HSE06 hybrid DFT gives Fr$_{3}$Lu$_{2}$S$_{6}$Y [C2/m] a shortest distance from Y to its first shell of neighbours of 2.772 Å and a longest distance from Y to its first shell of neighbours of 2.773 Å. r2SCAN meta-GGA predicts that AlPt$_{6}$Y$_{2}$ [C2/m] has a shortest distance from Y to its first shell of neighbours of 2.958 Å and a longest distance from Y to its first shell of neighbours of 3.698 Å. r2SCAN meta-GGA predicts that O$_{7}$Y$_{5}$ [C2/m] has a shortest distance from Y to its first shell of neighbours of 2.211 Å and a longest distance from Y to its first shell of neighbours of 2.502 Å. GGA-PBEsol gives ordered YSc$_{0.5}$Al$_{0.5}$N$_{2}$ [C2/m] a shortest distance from Y to its first shell of neighbours of 2.338 Å and a longest distance from Y to its first shell of neighbours of 2.381 Å. r2SCAN meta-GGA gives Ir$_{5}$Sc$_{4}$Y [P4/mmm] ((001) biaxial strain, ε$_{∥}$ = +2.4%, ε$_{⊥}$ = 0) (remark: doubtful: the k-mesh, or the interpolation on it, may be too coarse) a shortest distance from Y to its first shell of neighbours of 3.013 Å and a longest distance from Y to its first shell of neighbours of 3.544 Å. r2SCAN meta-GGA gives SnYZn [P6$_{3}$/mmc] ((0001) biaxial strain, ε$_{∥}$ = +1%, ε$_{⊥}$ = 0) (remark: doubtful: the k-mesh, or the interpolation on it, may be too coarse) a shortest distance from Y to its first shell of neighbours of 3.254 Å and a longest distance from Y to its first shell of neighbours of 3.254 Å.